Formula & Symmetry & measured & Theory & Result \\
\hline
TaSiC$_2$ & Pmm2, no. 25 & - & rev-vdW-DF2 & average DOS within approximately ±0.2 eV of the Fermi level 0.361 states/eV per atom \\
rock-salt TiN & Fm-3m & shear modulus 210 GPa (polycrystal, 298 K), Young's modulus 440 GPa, C11 625 GPa (cubic), C12 165 GPa (cubic) & GGA-PBE & average DOS within approximately ±0.2 eV of the Fermi level 0.423 states/eV per atom; mean Fermi velocity ⟨v$_F$⟩ 7.068 10⁵ m/s; G$_{Hill}$ 183.1 GPa; VRH Young's modulus 451.1 GPa; elastic modulus C$_{11}$ 581.1 GPa; elastic modulus C$_{12}$ 130.4 GPa \\